Calculated properties

| compound | symmetry | system | functional | remark | result |
|---|---|---|---|---|---|
| BaAu2GeSe4 | I222 | - | a photodiode's simulation (drift-diffusion, with HSE06's gap and carriers and r²SCAN+rVV10's spectrum) | without piezoelectric scattering | photodetector bandwidth 2.53 GHz; bandwidth-efficiency product (BEP) 0.37 GHz; J_sat 468.3 A/cm² |
| HfZr2N4 | Pnma | wavelength: 430, thickness: 500, diameter: 20, bias: 1.2, gap: HSE06, bands: semilocal | a photodiode's simulation (drift-diffusion, with HSE06's gap and AMSET on r²SCAN's bands) | - | photodetector bandwidth 9.77 GHz; quantum efficiency at a wavelength of 430 nm 98 %; bandwidth-efficiency product (BEP) 9.57 GHz; J_sat 7922.6 A/cm² |